DFT results

InTi3C2 MAX phase by DFT-r2SCAN -> shear modulus 122 GPa, Young's modulus 293 GPa
Pd2BaS4 (P2_1/m, monoclinic) by r²SCAN+rVV10 -> shear modulus 22 GPa, Young's modulus 59 GPa
CaBiSe2Br (C2/m) by DFT-r2SCAN -> shear modulus 14 GPa, Young's modulus 37 GPa
HfSiAs (P4/nmm, tetragonal) by DFT-r2SCAN -> shear modulus 87 GPa, Young's modulus 213 GPa
Tl4PbSe3 (I4/mcm) by r²SCAN+rVV10 -> shear modulus 18 GPa, Young's modulus 48 GPa
Pt8Mn (I4/mmm, tetragonal) by DFT-r2SCAN -> shear modulus 84 GPa, Young's modulus 227 GPa
NiSc7Br12 (R-3) by DFT-r2SCAN -> shear modulus 19 GPa, Young's modulus 46 GPa
Pt3La4Te (Cmcm, orthorhombic) by r²SCAN+rVV10 -> shear modulus 26 GPa, Young's modulus 69 GPa